According to LDA, the (11-20) face of RbLaS2 (R-3m) (4.3 Å thin film) has a theoretical min. direct gap of 2.752 eV.

At the HSE06 level, the (001) face of Pt3AgCu8 (C2/m) (19.2 Å thin film) shows a theoretical energy band gap of 0.00 eV.